1. Ga$_{2}$SnTe (I$\bar{4}$2d): PBEsol G$_{H}$ 23.46 GPa, isotropic Young's modulus in the Voigt–Reuss–Hill (VRH) scheme 59.53 GPa, elastic stiffness c11 63.93 GPa, elastic stiffness c12 33.54 GPa, elastic stiffness c13 31.48 GPa, elastic stiffness c33 65.04 GPa
2. RbCdP (P6$_{3}$/mmc): PET-OMAD-S (machine-learned potential) G$_{H}$ 20.17 GPa, isotropic Young's modulus in the Voigt–Reuss–Hill (VRH) scheme 49.61 GPa, elastic stiffness c11 87.12 GPa, elastic stiffness c12 31.75 GPa, elastic stiffness c13 8.75 GPa, elastic stiffness c33 36.81 GPa